Calculated properties

| formula | space group | system | functional | remark | formation energy per atom [eV per atom] |
|---|---|---|---|---|---|
| tetragonal Cs₂InPBr₆ | P4/mmm, no. 123 | - | DFT-PBEsol | - | -1.1 |
| trigonal Mo₃RuNi₂Si₃ | P3m1, no. 156 | - | SevenNet-l3i5 (machine-learned potential) | - | -0.1 |
| Hf2SnSiO8 | I-4m2 | - | MACE-MPA-0 (machine-learned potential) | - | -2.9 |
| monoclinic Zr₃SiO₈ | P2/m, no. 10 | - | DFT-r2SCAN | - | -3.4 |
| Pb2TiSnO6 | I4mm | - | revPBE | - | -1.7 |
| monoclinic MgNa₂SnSe₄ | C2/m, no. 12 | - | DFT-PBE | - | -0.9 |
| cubic lithium thioantimonate | I4̄3m, no. 217 | - | DFT-PBEsol | - | -0.7 |
| rubidium iodide | - | isolated sheet | DFT-r2SCAN | doubtful: it includes the strain energy of another functional's geometry | -1.8 |